DFT results

At the DD-PBE0 on HSE06 geometries level, Mn(Ge) in rutile GeO2 (P42/mnm, no. 136) (charge 0, spin 3/2, about D2h symmetry, nucleus: Ge with 6 O at 1.87 to 1.91 Å, 2.87 Å from the atom with the most spin, mean of 2 alike) shows a quadrupole coupling eQVzz/h of ⁷³Ge of 17.5 MHz and a net spin on the atom (in its Voronoi cell) of 0.006 electrons.